Simulation summary

When Y5Ru19P12 (P-62m) is calculated with r2SCAN meta-GGA, the closest Ru–P contact distance is 2.26 Å, the closest Y–P contact distance is 2.97 Å and the closest Y–Ru contact distance is 3.03 Å.

When SrCu2GeS4 (I-42m, tetragonal) is calculated with r2SCAN meta-GGA, the energy above the hull (EAH) is 48 meV/atom, the cohesive energy (E_coh) is 4.06 eV per atom and the theoretical density is 4.23 g/cm3. As measured, SrCu2GeS4 (trigonal) has a density of 4.12 g/cm³ (from lattice parameters, X-ray).